HSEsol run on Sr4CaHg (P4/mmm) finished: bulk modulus = 16 GPa